Simulation summary

crystal & space group & case & functional & 0–0 transition energy for hole capture starting from charge state 0 [eV] & lattice reorganization energy λ (h⁺ capture, initial q = 0) [eV] & mean phonon energy ħω for hole capture at q = 0 [meV] & Huang–Rhys factor (lower bound) for hole capture in the 0 charge state & classical hole capture barrier from the configuration coordinate diagram (initial charge 0) [eV] & vertical emission energy for radiative hole capture by the 0 state [eV] \\
\hline
monoclinic RbTaO3 & C2/m & substitutional Cl impurity at the O site, lattice site 4i, frac. coords [0.33, 0, 0.91] & r2SCAN with HSE06 band edges & 4.25 & 1.05 & 75 & 14.0 & 2.44 & 3.20 \\